DFT results

Within HSE06 + spin-orbit coupling, holes in In2Ga3As3S3 (space group Pmm2) is found to have a Seebeck coefficient at 900 K (doping 1e+18 per cm³) of 578 μV/K, a Seebeck coefficient at 900 K (doping 1e+19 per cm³) of 381 μV/K, a Seebeck coefficient at 900 K (doping 1e+20 per cm³) of 201 μV/K and a Seebeck coefficient at 900 K (doping 1e+21 per cm³) of 107 μV/K.
AgGaSeS (space group Cc, No. 9) was studied in DFT (r2SCAN), where its highest polar longitudinal frequency equals 374 cm-1.
Within DFT (r2SCAN), alpha-Rh<sub>2</sub>O<sub>3</sub> is found to have a strongest infrared line of 541 cm-1, a strongest infrared line's intensity of 731 km/mol, a total infrared intensity of 1799 km/mol and a highest polar longitudinal frequency of 642 cm-1.
Rh(SO<sub>4</sub>)F (space group P-1, No. 2) was studied in DFT (r2SCAN), where its energy above hull equals 0.0 meV/atom, its cohesive energy equals 4.28 eV/atom and its density equals 4.43 g/cm³.
La<sub>2</sub>PN (space group P2/c, No. 13) (temp. 300 K) was studied in DFT (r2SCAN), where its frequency below which heat is carried in 100 nm grains (50%) equals 55 cm-1 and its frequency below which heat is carried in 100 nm grains (90%) equals 151 cm-1.
The XPS O 1s signal of 2H delafossite AgAlO<sub>2</sub> was studied in hybrid DFT (HSE06), where its binding energy from the valence band top equals 527.90 eV.
SrSnS<sub>2</sub> (space group Cm, No. 8) was studied in HSE06 + spin-orbit coupling, where its undoped Seebeck coefficient (600 K) equals -7 μV/K and its undoped Seebeck coefficient (900 K) equals -18 μV/K.
PdO<sub>2</sub> (space group Pnnm, No. 58) was studied in DFT (r2SCAN), where its strongest infrared line equals 647 cm-1, its strongest infrared line's intensity equals 367 km/mol, its total infrared intensity equals 1087 km/mol and its highest polar longitudinal frequency equals 694 cm-1.
Holes in Ca<sub>2</sub>Mg<sub>5</sub>Si<sub>8</sub>O<sub>22</sub>F<sub>2</sub> (space group C2/m, No. 12) was studied in r2SCAN + spin-orbit coupling, where its Seebeck coefficient at 300 K (doping 1e+18 per cm³) equals 689 μV/K, its Seebeck coefficient at 300 K (doping 1e+19 per cm³) equals 491 μV/K, its Seebeck coefficient at 300 K (doping 1e+20 per cm³) equals 292 μV/K and its Seebeck coefficient at 300 K (doping 1e+21 per cm³) equals 94 μV/K.
K<sub>6</sub>CdO<sub>4</sub> (space group P6<sub>3</sub>mc, No. 186) was studied in DFT (r2SCAN), where its electron Frohlich coupling equals 2.44, its electron polaron binding equals 111 meV, its electron polaron mass equals 0.70 m_e and its mean longitudinal polar phonon equals 44 meV.
CuSO<sub>4</sub> (space group C2/c, No. 15) (temp. 300 K) was studied in DFT (r2SCAN), where its median speed (heat carriers along the best direction) equals 2.6 km/s and its median lifetime (heat carriers along the best direction) equals 11 ps.
Within hybrid DFT (HSE06), holes in Zn<sub>4</sub>V<sub>2</sub>O<sub>9</sub> (space group P2<sub>1</sub>, No. 4) is found to have a Seebeck coefficient at 300 K (doping 1e+18 per cm³) of 679 μV/K, a Seebeck coefficient at 300 K (doping 1e+19 per cm³) of 481 μV/K, a Seebeck coefficient at 300 K (doping 1e+20 per cm³) of 284 μV/K and a Seebeck coefficient at 300 K (doping 1e+21 per cm³) of 100 μV/K.
Within r2SCAN+rVV10, NiGa<sub>2</sub>S<sub>4</sub> (space group P-3m1, No. 164) is found to have a rms displacement at 298 K (Ni, c) of 0.105 Å, a rms displacement at 298 K (Ni, perpendicular to c) of 0.088 Å, a rms displacement at 298 K (Ga, c) of 0.100 Å, a rms displacement at 298 K (Ga, perpendicular to c) of 0.094 Å, a rms displacement at 298 K (S, c) of 0.100 Å and a rms displacement at 298 K (S, perpendicular to c) of 0.090 Å.
Within DFT (r2SCAN), Li3LaY2Se6 (space group C2/m) is found to have a rms displacement at 298 K (Li, a) of 0.239 Å, a rms displacement at 298 K (Li, b) of 0.245 Å, a rms displacement at 298 K (Li, c) of 0.204 Å, a rms displacement at 298 K (La, a) of 0.092 Å, a rms displacement at 298 K (La, b) of 0.091 Å and a rms displacement at 298 K (La, c) of 0.126 Å.
Mg<sub>2</sub>P<sub>2</sub>Se<sub>6</sub> (space group C2/m, No. 12) (temp. 600 K) was studied in r2SCAN+rVV10, where its median free path (heat carriers) equals 28 nm, its median speed (heat carriers) equals 2.4 km/s and its median lifetime (heat carriers) equals 9.8 ps.
Within r2SCAN + spin-orbit coupling, electron transport in BaY<sub>2</sub>MgO<sub>5</sub> (space group Immm, No. 71) is found to have a Seebeck coefficient at 900 K (doping 1e+18 per cm³) of -611 μV/K, a Seebeck coefficient at 900 K (doping 1e+19 per cm³) of -414 μV/K, a Seebeck coefficient at 900 K (doping 1e+20 per cm³) of -224 μV/K and a Seebeck coefficient at 900 K (doping 1e+21 per cm³) of -86 μV/K.
Within r2SCAN + spin-orbit coupling, BaAu<sub>2</sub>O<sub>4</sub> (space group I4<sub>1</sub>/a, No. 88) (remark: The holes are so heavy that they may hop rather than move in bands, which the calculation assumes) is found to have a undoped Seebeck coefficient (a, 900 K) of 176 μV/K and a undoped Seebeck coefficient (c, 900 K) of 110 μV/K.
Within DFT (r2SCAN), MnRhTiS<sub>4</sub> (space group Cm, No. 8) is found to have a vibrational free energy (50 K) of 40 meV/atom, a vibrational free energy (100 K) of 38 meV/atom, a vibrational free energy (200 K) of 24 meV/atom, a vibrational free energy (298 K) of 0.0 meV/atom, a vibrational free energy (600 K) of -115 meV/atom and a vibrational free energy (1000 K) of -327 meV/atom.
Within DFT (r2SCAN), Al(IO<sub>3</sub>)<sub>3</sub> (space group P6<sub>3</sub>, No. 173) is found to have an isochoric specific heat at 298 K of 0.435 J/(g K).
Within DFT (r2SCAN), MgWO4 (space group Pbcn) (at 600 K) is found to have a frequency below which heat is carried in 100 nm grains (50%) of 81 cm-1 and a frequency below which heat is carried in 100 nm grains (90%) of 328 cm-1.
Co<sub>3</sub>(BO<sub>3</sub>)<sub>2</sub> (space group Pnnm, No. 58) was studied in r2SCAN+U and HSE06, where its highest polar longitudinal frequency equals 1396 cm-1.
Within r2SCAN + spin-orbit coupling, electrons in BaTaF7 (space group P21/m) (remark: The electrons are so heavy that they may hop rather than move in bands, which the calculation assumes) is found to have a Seebeck coefficient at 300 K (doping 1e+18 per cm³) of -780 μV/K, a Seebeck coefficient at 300 K (doping 1e+19 per cm³) of -581 μV/K, a Seebeck coefficient at 300 K (doping 1e+20 per cm³) of -383 μV/K and a Seebeck coefficient at 300 K (doping 1e+21 per cm³) of -183 μV/K.
AlSiAsS (space group P3m1) was studied in r2SCAN and r2SCAN+rVV10, where its static dielectric constant equals 8.3.
BaMg<sub>2</sub>(PO<sub>4</sub>)<sub>2</sub> (space group R-3, No. 148) was studied in DFT (r2SCAN), where its rms displacement along one axis at 298 K (Ba) equals 0.095 Å, its rms displacement along one axis at 298 K (Mg) equals 0.076 Å, its rms displacement along one axis at 298 K (P) equals 0.064 Å and its rms displacement along one axis at 298 K (O) equals 0.082 Å.